Within DFT (PBEsol), In2GaAs3 [C2/m] is found to have a ρ of 6.659 g/cc, a mean nearest-neighbour (NN) spacing of 2.659 Å, a lattice constant a of 5.669 Å, a cell length b of 5.543 Å, a c of 16.64 Å and a lattice angle β of the conventional cell of 90.84 deg.